DFT results

bare Ru(0001), reaction RuCpEt(CO)2 → C9H9O2Ru* + H* (by C-H scission; RuCpEt(CO)2 = dicarbonyl(cyclopentadienyl)(ethyl)ruthenium) at a full inhibitor layer of acetic acid (bound by AcOH → C2H3O2* + ½ H2; 7.6 per nm²), less one molecule per cell,, 1.57 nm² cell, gas at 10 Pa; transition-state theory on optB88-vdW//r2SCAN+rVV10 (remark: not checked against measurements; a by-product's leaving isn't counted; a product has no bond to the surface, and might desorb; assumes that the H is carried off; other bonds change too; with estimated vibrations); log10(net TOF / s⁻¹) at 150 °C, without competing reactions -9.6; log10(net TOF / s⁻¹) at 250 °C, without competing reactions -8.4; log10(net TOF / s⁻¹) at 350 °C, without competing reactions -7.5